Computed values

1. GaO$_{3}$Ti [R3c]: LDA+SOC density of electronic states g(E) within roughly 0.4 eV on either side of the Fermi level 0.619 states/eV per atom, largest atomic spin magnetic moment 0.871 μB, largest single-atom μ$_{orb}$ (magnitude) 0.031 μB
2. CGa$_{2}$Mo$_{2}$ [P6$_{3}$/mmc]: SOGGA density of electronic states g(E) within roughly 0.4 eV on either side of the Fermi level 0.432 states/eV per atom
3. AuSiSr [P3m1]: optB88-vdW density of electronic states g(E) within roughly 0.4 eV on either side of the Fermi level 0.560 states/eV per atom
4. UPd2Al3 [P6/mmm], neutral U vacancy, 36-atom cell: r2SCAN (remark: not the ground state) density of electronic states g(E) within roughly 0.4 eV on either side of the Fermi level 0.627 states/eV per atom, spin polarization ratio near the Fermi energy 28.73 %, total spin moment per cell 13.44 μB, largest atomic spin magnetic moment 2.511 μB
5. Al [I4/mmm], Ru$_{\mathrm{Al}}$ defect, with 6.25% ruthenium: r2SCAN+SOC density of electronic states g(E) within roughly 0.4 eV on either side of the Fermi level 0.421 states/eV per atom
6. OY$_{4}$ [Pm$\bar{3}$m]: HSE06 density of electronic states g(E) within roughly 0.4 eV on either side of the Fermi level 1.039 states/eV per atom
7. NaO$_{4}$Ti$_{2}$ [Fd$\bar{3}$m], neutral V$_{\mathrm{Na}}$ defect, 28-atom supercell: BEEF-vdW density of electronic states g(E) within roughly 0.4 eV on either side of the Fermi level 0.337 states/eV per atom
8. Ag$_{2}$CuS$_{4}$Ti [I$\bar{4}$2m]: SG4 density of electronic states g(E) within roughly 0.4 eV on either side of the Fermi level 0.548 states/eV per atom
9. C$_{6}$Nb$_{3}$V$_{2}$W [Pm], neutral v$_{\mathrm{V}}$ defect (site 1 of 2), 24-atom supercell: PBEsol density of electronic states g(E) within roughly 0.4 eV on either side of the Fermi level 0.379 states/eV per atom
10. Ag$_{2}$Ca$_{3}$P$_{4}$Zn$_{2}$ [P$\bar{3}$m1], Y$_{\mathrm{Ca}}$ defect (next to 3 Ag, 6 P and 3 Zn), 1 out of 9: r2SCAN density of electronic states g(E) within roughly 0.4 eV on either side of the Fermi level 0.184 states/eV per atom
11. AuGaSc [P$\bar{6}$2m]: LDA density of electronic states g(E) within roughly 0.4 eV on either side of the Fermi level 0.366 states/eV per atom
12. AuGaSnZr [Pmmm], Tl$_{\mathrm{Ga}}$ defect, 1 out of 8: HSE06 density of electronic states g(E) within roughly 0.4 eV on either side of the Fermi level 0.357 states/eV per atom
13. InNi$_{2}$Zn [I4/mmm]: PBEsol density of electronic states g(E) within roughly 0.4 eV on either side of the Fermi level 0.549 states/eV per atom
14. HfMoSi$_{6}$Ti [P2], W$_{\mathrm{Hf}}$ defect, 1 out of 4: HSEsol density of electronic states g(E) within roughly 0.4 eV on either side of the Fermi level 0.219 states/eV per atom
15. ScFe8Al3 [P3m1], neutral Fe vacancy (site 1 of 4), 36-atom cell: r2SCAN density of electronic states g(E) within roughly 0.4 eV on either side of the Fermi level 0.669 states/eV per atom, spin polarization ratio near the Fermi energy -33.35 %, total spin moment per cell 52.9 μB, largest atomic spin magnetic moment 2.730 μB
16. LaPd$_{6}$Si$_{4}$ [P$\bar{6}$m2]: r2SCAN density of electronic states g(E) within roughly 0.4 eV on either side of the Fermi level 0.422 states/eV per atom